Calculations on Rh (Fm-3m) with DFT (PBE) yield a density of 12.15 g/cm³, a mean distance to the nearest neighbour of 2.710 Å, a lattice constant a of 3.832 Å and a mean distance from the Rh site to its 12 nearest neighbours of 2.710 Å. As measured, it has a density of 12.44 g/cm³ (298 K) and a = 3.804 Å (fcc).

With DFT (PBE), we obtain for ordered Cd₀.₅Mg₀.₅S₀.₅Se₀.₅ (P3m1, no. 156) a density of 3.891 g/cm³, a mean distance to the nearest neighbour of 2.566 Å, a lattice constant a of 4.220 Å, a lattice constant c of 13.71 Å and a mean distance from the Mg site to its 4 nearest neighbours of 2.564 Å.

With DFT (PBEsol), we obtain for MnFeTi₄O₈ (F4̄3m, no. 216) (-2% biaxial strain in the (001) plane) a density of 4.828 g/cm³, a mean distance to the nearest neighbour of 1.972 Å, a shortest distance from Ti to its first shell of neighbours of 2.021 Å, a longest distance from Ti to its first shell of neighbours of 2.038 Å and a strain normal to the (001) plane of 2.768 %.

Calculations on ordered Ta₀.₂₅Nb₀.₇₅C (Cmmm, no. 65) with DFT (PBE) yield a density of 9.364 g/cm³, a mean distance to the nearest neighbour of 2.236 Å, a lattice constant a of 6.337 Å, a lattice constant b of 8.966 Å, a lattice constant c of 3.169 Å and a mean distance from the C site to its 6 nearest neighbours of 2.241 Å.

With DFT (PBE), we obtain for indium metal (In) (Fm3̄m, no. 225) a density of 6.943 g/cm³, a mean distance to the nearest neighbour of 3.386 Å, a lattice constant a of 4.789 Å and a shortest distance from In to another atom of 3.386 Å. As measured, In (A6, I4/mmm) has a density of 7.31 g/cm³ (298 K).

Calculations on Pt₂Al₃ (P3̄m1, no. 164) with DFT (PBE) yield a density of 9.606 g/cm³, a mean distance to the nearest neighbour of 2.531 Å, a lattice constant a of 4.237 Å, a lattice constant c of 5.238 Å and a mean distance from the Al site to its first shell of neighbours of 2.772 Å. Experiment gives Pt2Al3 (P-3m1) a = 4.209 Å (hexagonal). Experiment gives Pt2Al3 (phase not stated) a density of 9.862 g/cm³ (phase stable below 1794 K, X-ray).

With DFT (PBEsol), we obtain for Al₁₂P₆BiSb₄As (Cm, no. 8) a density of 3.653 g/cm³, a mean distance to the nearest neighbour of 2.441 Å, a lattice constant a of 13.63 Å, a lattice constant b of 12.26 Å, a lattice constant c of 7.075 Å and a β of the conventional cell of 99.98 °.

Calculations on Pt₂AgNiSi₄ (Pm, no. 6) with DFT (PBE) yield a density of 9.178 g/cm³, a mean distance to the nearest neighbour of 2.397 Å, a lattice constant a of 5.522 Å, a lattice constant b of 3.618 Å, a lattice constant c of 6.059 Å and a β of the conventional cell of 90.67 °.

Calculations on ordered Ge₁.₅Sn₁.₅N₄ (P6̄, no. 174) with DFT (PBEsol) yield a density of 5.733 g/cm³, a mean distance to the nearest neighbour of 1.897 Å, a lattice constant a of 8.412 Å, a lattice constant c of 3.243 Å and a mean distance from the Sn site to its 4 nearest neighbours of 2.028 Å.

With PBE+D3(BJ), we obtain for Hf2S2SeTe (P3m1) a density of 7.183 g/cm³, a mean distance to the nearest neighbour of 2.612 Å, a lattice constant a of 3.686 Å, a lattice constant c of 12.34 Å and a mean distance from the Hf site to its 6 nearest neighbours of 2.654 Å.

Calculations on Cr4TiVC4 (C2/m) with DFT (PBE) yield a density of 6.038 g/cm³, a mean distance to the nearest neighbour of 1.976 Å, a lattice constant a of 13.62 Å, a lattice constant b of 2.887 Å, a lattice constant c of 5.002 Å and a β of the conventional cell of 97.04 °.

Calculations on ordered CaZr₀.₅Ti₀.₅O₃ (P4/mmm, no. 123) with DFT (PBEsol) yield a density of 4.184 g/cm³, a mean distance to the nearest neighbour of 2.116 Å, a lattice constant a of 5.597 Å, a lattice constant c of 3.994 Å and a mean distance from the Ca site to its 12 nearest neighbours of 2.808 Å.